First-principles data

- wüstite (FeO), started as R-3m: CHGNet 0.3.0 (machine-learned potential) energy relative to the rock-salt phase 0.00 meV atom⁻¹
- GeSe (Ibam): rev-vdW-DF2 energy relative to the rock-salt phase 101.1 meV atom⁻¹
- GeTe (F-43m): r2SCAN energy relative to the rock-salt phase 276.3 meV atom⁻¹
- ScN (P-6m2): PBEsol energy relative to the rock-salt phase 525.7 meV atom⁻¹
- ScAs (P63/mmc), started as NiAs type: MACE-MPA-0 (machine-learned potential) energy relative to the rock-salt phase 107.6 meV atom⁻¹
- B3 LiCl: PET-OMAD-S (machine-learned potential) energy relative to the rock-salt phase 20.07 meV atom⁻¹
- KCl (F-43m): r2SCAN (remark: doubtful: it includes the strain energy of another functional's geometry) energy relative to the rock-salt phase 140.0 meV atom⁻¹
- LiF (Pm-3m): PBEsol energy relative to the rock-salt phase 282.6 meV atom⁻¹
- rock salt AgCl, started as P21/m: PET-OMAD-S+D3(BJ) (machine-learned potential) energy relative to the rock-salt phase -0.26 meV atom⁻¹
- NaCl (F-43m): PBEsol (remark: doubtful: it includes the strain energy of another functional's geometry) energy relative to the rock-salt phase 101.5 meV atom⁻¹
- anti-NiAs-type NbN: revPBE (remark: doubtful: it includes the strain energy of another functional's geometry) energy relative to the rock-salt phase -156.1 meV atom⁻¹
- orthorhombic GeS (Pnma): optB88-vdW energy relative to the rock-salt phase -53.45 meV atom⁻¹
- CsCl (F-43m): r2SCAN (remark: doubtful: it includes the strain energy of another functional's geometry) energy relative to the rock-salt phase 126.6 meV atom⁻¹
- B3 MgS: MACE-MPA-0 (machine-learned potential) energy relative to the rock-salt phase 9.98 meV atom⁻¹
- GeSb (F-43m): PBE (remark: doubtful) energy relative to the rock-salt phase 143.6 meV atom⁻¹
- SrO (P63/mmc), started as wurtzite: PBE (remark: doubtful: it includes the strain energy of another functional's geometry) energy relative to the rock-salt phase 50.19 meV atom⁻¹